{"formula": "amorphous SiO2 with 4.1×10¹⁴ OH/cm²", "case": "reaction O-H* + HfCl4 → O-HfCl3* + HCl at a full inhibitor layer of acetic acid (bound by AcOH + OH* → C2H3O2* + H2O; 3.4 per nm²), in-plane cell area 1.45 nm², pressure of the gas 10 Pa", "xc": "transition-state theory on optB88-vdW//r²SCAN+rVV10", "remark": "not checked against measurements; one patch of a glass that a learned potential made; the slab has a lower form; with estimated vibrations", "Arrhenius activation energy referenced to the adsorbed state at 250 °C [eV]": 1.17, "log10 of the forward rate constant from the adsorbed state (s⁻¹) at 250 °C": 1.9, "lg of the reactive collision probability at the surface at 250 °C": -2.8}
{"formula": "amorphous Si3N4 with 4.3 NH2 and 4.3 NH per 100 Å² of surface", "case": "reaction RuCpEt(CO)2 → RuC9H10O2* (in which the surface's Si-N bond parts; RuCpEt(CO)2 = dicarbonyl(cyclopentadienyl)(ethyl)ruthenium) at a full inhibitor layer of acetic acid (bound by AcOH + NH2* → C2H3O2* + NH3; 4.3 per nm²), less one molecule per cell,, in-plane cell area 1.16 nm², pressure of the gas 10 Pa", "xc": "transition-state theory on r²SCAN+rVV10", "remark": "not checked against measurements; its edge-sharing tetrahedra may be unusually reactive; one patch of a glass that a learned potential made; the slab has a lower form; with estimated vibrations", "Arrhenius activation energy referenced to the adsorbed state at 250 °C [eV]": 1.44, "log10 of the pre-exponential factor for the reaction from the adsorbed state in s⁻¹ at 250 °C": 11.1, "log10 of the forward rate constant from the adsorbed state (s⁻¹) at 250 °C": -2.8, "log10 of the backward rate constant (s⁻¹) at 250 °C": -1.2, "log10 of the forward rate per site in s⁻¹ at 250 °C, ignoring the reverse reaction": -9.4}